a-GaZnO (Ga:Zn = 1:2), Ga atom (neighbours O at 1.81, 1.88 and 1.90 Å; nearest metal Zn at 2.55 Å; 2.13 Å from the defect) with the most spin in its sphere at an O vacancy holding one H (charge 0; as H on metal; the missing O was bonded to 2 Ga and 1 Zn; nearest metals Zn at 1.6 Å, Ga at 1.9 Å, Ga at 2.1 Å, Zn at 3.1 Å and Zn at 3.5 Å) by HSE06 on r2SCAN geometries (remark: a learned potential made the glass; this form is never the stable one in HSE06) → local s spin magnetization inside the PAW sphere 0.111 electrons, p-orbital spin population in the atom's PAW sphere 0.127 electrons, on-site d spin population (PAW sphere) 0.016 electrons
amorphous Ga₂O₃, Ga atom (neighbours O at 1.83, 1.83, 1.86 and 1.88 Å; nearest metal Ga at 2.82 Å; 4.97 Å from the defect) at an O vacancy holding one H (charge 0; as H on metal; the missing O was bonded to 3 Ga; nearest metals Ga at 1.9 Å, Ga at 2.1 Å, Ga at 2.3 Å, Ga at 3.1 Å and Ga at 3.1 Å) by DFT-r2SCAN (remark: a learned potential made the glass; this form is never the stable one in HSE06) → local s spin magnetization inside the PAW sphere 0.006 electrons, p-orbital spin population in the atom's PAW sphere 0.004 electrons, on-site d spin population (PAW sphere) 0.001 electrons
a-InGaO (In:Ga = 3:1), H atom (neighbours In at 1.86 Å (which has 4 O), In at 2.14 Å (5 O); nearest O at 2.56 and 2.70 Å) at an O vacancy with one H 2.6 Å away (charge 0; as H on metal; the missing O was bonded to 2 In and 1 Ga; the metals nearest to the vacant site are Ga at 1.9 Å, In at 2.3 Å, In at 2.3 Å, Ga at 3.0 Å and In at 3.4 Å) by HSE06 on r2SCAN geometries (remark: a learned potential made the glass; this form is never the stable one in HSE06) → local s spin magnetization inside the PAW sphere 0.021 electrons
a-InZnO (In:Zn = 5:1), O atom (neighbours In at 2.06 Å (which has 4 O), In at 2.12 Å (5 O), In at 2.15 Å (6 O); 2.56 Å from the defect) at an O vacancy with one H 2.3 Å away (charge 0; as H on metal; the missing O was bonded to 3 In; the metals nearest to the vacant site are In at 1.9 Å, In at 2.1 Å, In at 2.2 Å, In at 2.9 Å and In at 3.3 Å) by DFT-r2SCAN (remark: a learned potential made the glass; it may ionize in a larger cell; this form is never the stable one in HSE06) → local s spin magnetization inside the PAW sphere 0.007 electrons, p-orbital spin population in the atom's PAW sphere 0.079 electrons
amorphous InGaZnO_x (In/Ga/Zn molar ratio 1/3/2), In atom (neighbours O at 2.10, 2.11, 2.11, 2.15 and 2.21 Å; nearest metal Ga at 3.04 Å; 4.73 Å from the defect) at an O vacancy holding one H (charge 0; as H on metal; the missing O was bonded to 1 In and 2 Ga; nearest metals Ga at 1.7 Å, In at 2.2 Å, Ga at 2.8 Å, Ga at 2.8 Å and Ga at 3.3 Å) by LAK on r2SCAN geometries (remark: a learned potential made the glass; this form is never the stable one in HSE06) → local s spin magnetization inside the PAW sphere 0.002 electrons, p-orbital spin population in the atom's PAW sphere 0.000 electrons, on-site d spin population (PAW sphere) 0.000 electrons
amorphous InGaZnO4 of low density (5.24 g/cm³), O atom (neighbours Ga at 1.88 Å (which has 4 O), Ga at 1.96 Å (3 O), Zn at 2.02 Å (4 O), Zn at 2.20 Å (4 O); 3.05 Å from the defect) at an O vacancy holding one H (charge 0; as H on metal; the missing O was bonded to 2 Ga and 1 Zn; nearest metals Zn at 1.6 Å, Ga at 1.9 Å, Ga at 2.7 Å, Zn at 2.8 Å and Zn at 3.6 Å) by HSE06 on r2SCAN geometries (remark: a learned potential made the glass; this form is never the stable one in HSE06) → local s spin magnetization inside the PAW sphere 0.008 electrons, p-orbital spin population in the atom's PAW sphere 0.049 electrons
amorphous InGaZnO_x (In/Ga/Zn molar ratio 3/1/1), In atom (neighbours O at 2.13, 2.16, 2.19, 2.20, 2.22 and 2.53 Å; nearest metal Zn at 3.24 Å; 5.16 Å from the defect) at an O vacancy holding one H (charge 0; as H on metal; the missing O was bonded to 2 In and 1 Zn; nearest metals In at 1.9 Å, Zn at 2.0 Å, In at 2.5 Å, Ga at 3.3 Å and In at 3.5 Å) by DFT-r2SCAN (remark: a learned potential made the glass; it may ionize in a larger cell; this form is never the stable one in HSE06) → local s spin magnetization inside the PAW sphere 0.005 electrons, p-orbital spin population in the atom's PAW sphere 0.002 electrons, on-site d spin population (PAW sphere) 0.000 electrons
amorphous InGaZnO_x (In/Ga/Zn molar ratio 1/4/1), In atom (neighbours O at 2.11, 2.20, 2.22, 2.25, 2.28 and 2.29 Å; nearest metal Ga at 3.28 Å; 6.25 Å from the defect) at an O vacancy with one H 4.3 Å away (charge 0; as H on metal; the missing O was bonded to 3 Ga; the metals nearest to the vacant site are Ga at 1.7 Å, Zn at 2.0 Å, In at 2.1 Å, Ga at 3.1 Å and Zn at 3.4 Å) by LAK on r2SCAN geometries (remark: a learned potential made the glass; this form is never the stable one in HSE06) → local s spin magnetization inside the PAW sphere 0.001 electrons, p-orbital spin population in the atom's PAW sphere 0.000 electrons, on-site d spin population (PAW sphere) 0.000 electrons
amorphous InGaZnO_x (In/Ga/Zn molar ratio 1/2/1), In atom (neighbours O at 2.05, 2.18, 2.20, 2.21, 2.21 and 2.49 Å; nearest metal Ga at 3.11 Å; 4.61 Å from the defect) at an O vacancy (charge +1; the missing O was bonded to 3 Ga; nearest metals Ga at 1.8 Å, Ga at 1.9 Å, Ga at 2.2 Å, Zn at 2.8 Å and Ga at 3.5 Å) by HSE06 on r2SCAN geometries (remark: a learned potential made the glass; this form is never the stable one in HSE06) → local s spin magnetization inside the PAW sphere 0.002 electrons, p-orbital spin population in the atom's PAW sphere 0.000 electrons, on-site d spin population (PAW sphere) 0.000 electrons
amorphous InGaZnO_x (In/Ga/Zn molar ratio 1/1/4), H atom (neighbours Zn at 1.60 Å (which has 3 O), Zn at 1.89 Å (4 O); nearest O at 2.78 and 2.78 Å) at an O vacancy holding one H (charge 0; as H on metal; the missing O was bonded to 1 Ga and 2 Zn; nearest metals Zn at 1.7 Å, Ga at 1.8 Å, Zn at 2.1 Å, Zn at 3.1 Å and Zn at 3.2 Å) by LAK on r2SCAN geometries (remark: a learned potential made the glass; it may ionize in a larger cell; this form is never the stable one in HSE06) → local s spin magnetization inside the PAW sphere 0.036 electrons
a-GaZnO (Ga:Zn = 1:5), Zn atom (neighbours O at 2.00, 2.00, 2.03 and 2.08 Å; nearest metal Zn at 2.91 Å; 3.36 Å from the defect) at an O vacancy holding one H (charge 0; as H on metal; the missing O was bonded to 2 Ga and 1 Zn; nearest metals Ga at 1.7 Å, Zn at 2.0 Å, Ga at 2.9 Å, Zn at 3.0 Å and Zn at 3.3 Å) by LAK on r2SCAN geometries (remark: a learned potential made the glass; it may ionize in a larger cell; this form is never the stable one in HSE06) → local s spin magnetization inside the PAW sphere 0.008 electrons, p-orbital spin population in the atom's PAW sphere 0.007 electrons, on-site d spin population (PAW sphere) 0.012 electrons
amorphous InGaZnO_x (In/Ga/Zn molar ratio 2/3/1), O atom (neighbours Ga at 1.82 Å (which has 4 O), Ga at 1.88 Å (3 O), Ga at 1.90 Å (5 O); 2.89 Å from the defect) at an O vacancy with one H 2.3 Å away (charge 0; as H on metal; the missing O was bonded to 2 Ga and 1 Zn; the metals nearest to the vacant site are Ga at 1.6 Å, Zn at 2.6 Å, Ga at 2.9 Å, Zn at 3.4 Å and Ga at 3.4 Å) by HSE06 on r2SCAN geometries (remark: a learned potential made the glass; this form is never the stable one in HSE06) → local s spin magnetization inside the PAW sphere 0.008 electrons, p-orbital spin population in the atom's PAW sphere 0.050 electrons
amorphous InGaZnO_x (In/Ga/Zn molar ratio 5/1/6), In atom (neighbours O at 2.08, 2.13, 2.17 and 2.27 Å; H at 2.00 Å; nearest metal Zn at 3.01 Å; 2.0 Å from the defect) at an O vacancy holding one H (charge 0; as H on metal; the missing O was bonded to 2 In and 2 Zn; nearest metals In at 1.7 Å, In at 2.1 Å, Zn at 2.5 Å, Zn at 2.7 Å and Zn at 2.9 Å) by LAK on r2SCAN geometries (remark: a learned potential made the glass; it may ionize in a larger cell; this form is never the stable one in HSE06) → local s spin magnetization inside the PAW sphere 0.010 electrons, p-orbital spin population in the atom's PAW sphere 0.020 electrons, on-site d spin population (PAW sphere) 0.009 electrons
a-InGaO (In:Ga = 1:1), O atom (neighbours Ga at 1.90 Å (which has 3 O), In at 2.16 Å (6 O), In at 2.20 Å (5 O); 4.43 Å from the defect) at an O vacancy holding one H (charge 0; as H on metal; the missing O was bonded to 1 In and 2 Ga; nearest metals Ga at 1.8 Å, In at 2.1 Å, Ga at 2.8 Å, In at 3.5 Å and Ga at 3.7 Å) by LAK on r2SCAN geometries (remark: a learned potential made the glass; it may ionize in a larger cell; this form is never the stable one in HSE06) → local s spin magnetization inside the PAW sphere 0.007 electrons, p-orbital spin population in the atom's PAW sphere 0.063 electrons
amorphous In-Ga oxide (In:Ga = 1:2), Ga atom (neighbours O at 1.84, 1.85 and 1.85 Å; nearest metal Ga at 3.14 Å; 1.63 Å from the defect) with the most spin in its sphere at an O vacancy (charge +1; the missing O was bonded to 1 In and 2 Ga; nearest metals Ga at 1.6 Å, In at 1.8 Å, Ga at 2.6 Å, Ga at 3.3 Å and In at 3.4 Å) by HSE06 on r2SCAN geometries (remark: a learned potential made the glass; this form is never the stable one in HSE06) → local s spin magnetization inside the PAW sphere 0.076 electrons, p-orbital spin population in the atom's PAW sphere 0.100 electrons, on-site d spin population (PAW sphere) 0.010 electrons
amorphous InGaZnO_x (In/Ga/Zn molar ratio 2/1/1), O atom (neighbours Ga at 1.92 Å (which has 4 O), Zn at 2.13 Å (4 O), Zn at 2.13 Å (4 O), In at 2.28 Å (4 O); 4.52 Å from the defect) at an O vacancy (charge +1; the missing O was bonded to 2 In, 1 Ga and 1 Zn; nearest metals Ga at 2.2 Å, Zn at 2.2 Å, In at 2.4 Å, In at 2.7 Å and In at 3.2 Å) by HSE06 on r2SCAN geometries (remark: a learned potential made the glass; this form is never the stable one in HSE06) → local s spin magnetization inside the PAW sphere 0.007 electrons, p-orbital spin population in the atom's PAW sphere 0.044 electrons